[LDA] CaSiO3 (Pnma) (remark: doubtful): calculated bandgap energy = 4.48 eV
[PET-OMAD-S (machine-learned potential)] BaAl2HfO6 (P4/mmm), at 6 GPa: atomic volume = 10.1 Å3/atom
[PBEsol] GaS, free-standing 2D crystal: calculated smallest valence-to-conduction band gap at the same k-point = 2.821 eV
[optB86b-vdW] WSeS (P-6m2) (remark: doubtful: it includes the strain energy of another functional's geometry): ΔHf = -0.75 eV per atom
[PBEsol] CdTiPAs (R3m), +1% biaxial strain in the (0001) plane: lattice strain Δd/d0 of the (0001) planes = -1.573 %
[PBEsol] rutile VO2 (P4_2/mnm), -0.5% biaxial strain in the (001) plane (remark: doubtful): calculated bandgap energy = 0.00 eV [measured: unstrained VO2 (monoclinic M1, P21/c): band gap = 0.7 eV (approximate, insulating phase below 68 C)]
[PBE] NiSi2 (Fm-3m): lowest optical phonon frequency at Γ (imaginary shown as negative) = 296.5 cm^-1
[PET-OMat-S (machine-learned potential)] RhAl2 (Fm-3m), on the lattice of PtAl2: lowest optical phonon frequency at Γ (imaginary shown as negative) = 217.5 cm^-1
[PBEsol] TiNi4Al (F-43m), -2.4% biaxial strain in the (001) plane, other dimensions held: mean density of states in a window of roughly ±0.2 eV centred on EF = 0.811 states/eV per atom, strain energy per atom = 21.96 meV/atom, average of the two in-plane principal stresses (tension taken as positive) = -12.18 GPa
[PET-MAD-S 1.6 (machine-learned potential)] Cd3SeTe2 (P3m1), +1% uniaxial strain along [0001]: atomic volume = 33.2 Å3/atom
[LDA] In2GaAlO6 (Cm): electron effective mass = 0.23 mₑ
[PBE+D3(BJ)] InB3N2P2 (P2_1/m): average distance from the In site to its 3 nearest neighbors = 2.095 angstrom
[PBE+D3(BJ)] TaSSe (R3m): atomic volume = 19.9 Å3/atom
[GLLB-SC] Zr2HfO6 (I4/mmm), at 1.5 GPa: calculated smallest valence-to-conduction band gap at the same k-point = 6.388 eV
[MACE-MPA-0 (machine-learned potential)] LaScB2O6 (R-3): atomic volume = 12.0 Å3/atom
[GFN1-xTB (tight binding)] TiMoSe4 (P-6m2), +1.5% uniaxial strain along [0001] (remark: doubtful: it relaxed to a cell whose proportions differ from the given one's by over 8%): mean density of states in a window of roughly ±0.2 eV centred on EF = 0.333 states/eV per atom, strain energy per atom = 0.768 meV/atom, uniaxial stress (tension positive) = 0.972 GPa
[PBEsol] ZrPtSi4 (Amm2): mean density of states in a window of roughly ±0.2 eV centred on EF = 0.469 states/eV per atom
[TPSS] ZnCuTe2 (P4/mmm) (remark: doubtful: it includes the strain energy of another functional's geometry): ΔHf = -0.02 eV per atom
[PBE0@PBE] AsGa3N4 (P3m1), on the lattice of InGa3N4: calculated smallest valence-to-conduction band gap at the same k-point = 2.093 eV
[PBEsol] Zn2SbTaAs4 (Pmm2) (remark: without LO-TO splitting): highest-frequency Γ mode without LO–TO splitting = 270 cm^-1
[PBEsol] Na4RuIrO6 (C2), +1% uniaxial strain along [100]: maximum atom-resolved spin moment = 1.498 Bohr magnetons, strain energy per atom = 0.493 meV/atom, uniaxial stress (tension positive) = 1.571 GPa
[mBJ] Ge3Si3N8 (P-6), -2.25% biaxial strain in the (0001) plane: electron effective mass = 0.41 mₑ
[HSE06] In2Al3P2As3 (R3m), at 2 GPa: calculated smallest valence-to-conduction band gap at the same k-point = 1.773 eV
[PBE] AuLi3Se2 (Cmme) (remark: doubtful): hole effective mass (harmonic mean over directions) = 1.990 mₑ
[rev-vdW-DF2] CdI2-type FeBr2 (P-3m1), -0.5% uniaxial strain along [11-20]: calculated bandgap energy = 0.00 eV
[PBE] Be3MgO4 (I-42m), -1% biaxial strain in the (100) plane: atomic volume = 8.1 Å3/atom
[LDA] Ta3NbO10 (Pm), +3.6% biaxial strain in the (001) plane: atomic volume = 18.0 Å3/atom
[PBE] Co4Al3C2 (P4/mmm): a = 8.157 angstrom, lattice parameter c = 2.737 angstrom
[r2SCAN+D3(BJ)-ATM] Ru2Cl3Br3 (Pm), -0.5% biaxial strain in the (001) plane (remark: doubtful): mean density of states in a window of roughly ±0.4 eV centred on EF = 0.540 states/eV per atom
[PBEsol] SnCO4 (C2/m): ΔHf = -1.11 eV per atom
[optB88-vdW] ZrMoN2 (P-3m1), P-3m1 order with 25% unlike pairs: calculated bandgap energy = 0.00 eV
[PBEsol] ScPb2NbO6 (Amm2), -3% biaxial strain in the (100) plane (remark: doubtful): hole effective mass (harmonic mean over directions) = 0.603 mₑ